{"formula": "second transition state in the aqueous cleavage of the Ge-O bond of Ge(OH)3-OSi(OH)3 (a cluster model of SiGe's oxide) by H2O2 (keeping its O-O bond)", "case": "3 further explicit waters, etchant at 1 mol/L, associative path; at this point: H transfer", "xc": "ωB97M-V/SMD//B3LYP-D4", "Wiberg bond index of the Ge–O bond to the leaving group": 0.43, "IAO charge on the central Ge atom [e]": 1.73, "intrinsic atomic orbital (IAO) charge of the departing oxygen [e]": -0.90}
{"formula": "third transition state in the aqueous cleavage of the Ge-O bond of Ge(OH)2F-OSiH3 (a cluster model of SiGe's oxide) by water", "case": "3 further explicit waters, in pure water, associative path; at this point: H transfer", "xc": "ωB97M-V/SMD//B3LYP-D4", "Wiberg bond index of the Ge–O bond to the leaving group": 0.45, "IAO charge on the central Ge atom [e]": 1.77, "intrinsic atomic orbital (IAO) charge of the departing oxygen [e]": -0.89}